free-standing (100) slab of polar orthorhombic (Pca21) Hf0.5Zr0.5O2 with 6 cation layers, polar axis c, Hf and Zr in alternate planes, with 1 HF taken up on each face per 26 Å² cell by r²SCAN+rVV10 (remark: not checked against measurements) => in-plane surface stress τ in the direction of the 5.04 Å cell vector (positive in tension) 0.13 N/m, surface stress τ transverse to the 5.04 Å unit-cell edge (τ > 0 tensile) -0.01 N/m, absolute off-diagonal component of the surface stress tensor, with one axis along the 5.04 Å cell edge 2.11 N/m
slab model of the cubic HfO2 (100) surface (Fm-3m, free-standing, 2 cation layers), bare, held to its symmetry by r²SCAN+rVV10 (remark: not checked against measurements; keeps its phase only while its symmetry is held) => in-plane surface stress τ in the direction of the 5.04 Å cell vector (positive in tension) 5.37 N/m, surface stress τ transverse to the 5.04 Å unit-cell edge (τ > 0 tensile) 5.37 N/m, absolute off-diagonal component of the surface stress tensor, with one axis along the 5.04 Å cell edge 0.02 N/m